Q: What does DFT-r2SCAN give for BaSrBi in I4/mmm (element: F)?
A: The size of the change of volume for each F atom added is 6.0 Å³.

Q: What does r²SCAN+rVV10 give for BaSrSb in I4/mmm (element: F)?
A: The size of the change of volume for each F atom added is 7.0 Å³.